First-principles data

Calculations on Re2Al [I4/mmm] (0.2 at.% excess Al) with RPBE + dilute-defect thermodynamics (remark: the same calculation in r2SCAN missed its lab check on diffusion in compounds) yield an effective activation energy at 300 °C of diffusion by the Re antisite-vacancy pair, formation plus migration (along c) of 10.28 eV.